First-principles data

| formula | symmetry | case | method | remark | thermal conductivity (lattice part, 200 K) [W m-1 K-1] | thermal conductivity (lattice part, 400 K) [W m-1 K-1] | thermal conductivity (lattice part, 600 K) [W m-1 K-1] |
|---|---|---|---|---|---|---|---|
| 4H-SiC | #186 | calcium at the silicon position, 4H, Si(k) site, charge state +1, 3 unpaired electrons, free-carrier scattering neglected, defect concentration 1 × 10²⁰ cm⁻³, directionally averaged | HSE06 (partly with r2SCAN force constants) + T-matrix and Boltzmann transport | the same calculation in r2SCAN missed its lab check on dopants that give free carriers; the defect's scattering is probably a little low; leaves out scattering by the defect's spin or reorientation; from a small supercell, whose images affect the defect strongly | 240 | 125 | 88.9 |